Computed values

compound, space group, system, functional, remark, result
TiSiC2, R3m, "N substituting for C (next to 1 Si and 3 Ti), 1 in 14", DFT (PBE), "doubtful: the moment doesn't fit the electron count, so bands are partly filled on this k-mesh", calculated largest energy gap near the Fermi level 1.366 eV; calculated electronic gap between occupied and empty levels 0.000 eV
monoclinic ordered CoGe0.5Si0.5, P2_1, "(100) surface plane, slab thickness = 4.5 Å", DFT (PBE), -, E_vac − EF 4.53 eV
rhombohedral perovskite CrLaO3, -, "neutral Li interstitial, 30-atom supercell", DFT (PBE), -, largest host-atom relaxation distance 0.489 angstrom
cubic PtLi2Sb, F-43m, "(110) surface plane, slab thickness = 18.0 Å", DFT (PBEsol), -, electronic density of states near the Fermi level (within about 0.2 eV) 0.325 states/eV per atom
rhombohedral FeNi, R-3m, "(10-10) surface plane, slab thickness = 5.7 Å", DFT-LDA, -, electronic density of states near the Fermi level (within about 0.2 eV) 1.161 states/eV per atom; spin polarisation of the electronic states near the Fermi level -70.12 %; max. atomic spin moment ms 2.950 Bohr magnetons
hcp Ni, P63/mmc, "(0001) surface, 4.0 Å film", DFT (PBEsol), -, electronic density of states near the Fermi level (within about 0.2 eV) 1.902 states/eV per atom; spin polarisation of the electronic states near the Fermi level -81.78 %; max. atomic spin moment ms 0.752 Bohr magnetons
Ti2VCN2, P3m1, "(11-20) surface, 7.4 Å film", DFT (r2SCAN), doubtful: it includes the strain energy of another functional's geometry, surface energy 3.02 J m-2
trigonal Al6NiCoRu, P3m1, "(11-20) surface plane, slab thickness = 4.0 Å", DFT (PBEsol), -, average nearest-neighbor distance 2.347 angstrom; distance between the top and bottom atomic planes of the slab 2.230 angstrom; smallest interatomic separation 2.296 angstrom
TiTaAlC, P-3m1, "(10-10) surface, 10.7 Å film", DFT (PBE), -, E_vac − EF 3.93 eV
tetragonal NiBaS2, P4/nmm, "(100) surface plane, slab thickness = 4.4 Å", DFT (PBE), -, electronic density of states near the Fermi level (within about 0.2 eV) 0.638 states/eV per atom
rhombohedral ordered KCl0.5I0.5, R-3m, "(11-20) surface plane, slab thickness = 11.4 Å", HSE06@PBE, -, calculated Eg^dir 4.695 eV
hexagonal NbTa2N3, P-62c, "(10-10) surface plane, slab thickness = 4.5 Å", DFT (r2SCAN), doubtful: it includes the strain energy of another functional's geometry, surface energy 3.38 J m-2